Computed values

We ran DD-PBE0 on HSE06 geometries on the nitrogen–fluorine complex (N_O–Fᵢ) in baddeleyite-type HfO₂ (charge -1, spin 1/2, on the O site with 3 Hf at a mean 2.08 Å, about C1 symmetry, nucleus: Hf with 7 O at 2.05 to 2.31 Å and 1 F at 2.20 Å, 4.19 Å from the atom with the most spin) (remark: this charge is never the stable one) and found that its Voronoi spin population of the atom is 0.004 electrons.
We ran PBEsol on HSE06 geometries on the carbon–fluorine complex (Cᵢ–Fᵢ) in Si (charge 0, spin 1/2, about Cs symmetry, nucleus: Si with 4 Si at 2.32 to 2.36 Å, 3.29 Å from the atom with the most spin, mean of 2 alike) (remark: sensitive to the k-mesh) and found that its Voronoi spin population of the atom is 0.030 electrons.
We ran HSE06 on the magnesium–hydrogen complex (Mg_Si–Hᵢ) in β-Si₃N₄ (charge 0, spin 1/2, about Cs symmetry, nucleus: Si with 4 N at 1.73 to 1.74 Å, 3.33 Å from the atom with the most spin, mean of 2 alike) and found that its Voronoi spin population of the atom is 0.000 electrons, its p-projected spin magnetization within the atom's PAW sphere is -0.001 electrons and its d-projected spin magnetization within the atom's PAW sphere is 0.001 electrons.
We ran DD-PBE0 on HSE06 geometries on a silver-for-silicon substitution in α-quartz SiO₂ (charge -2, spin 1/2, about C2 symmetry, nucleus: Ag with 4 O at 1.98 to 2.19 Å, part of the defect and with the most spin) and found that its Voronoi spin population of the atom is 0.653 electrons.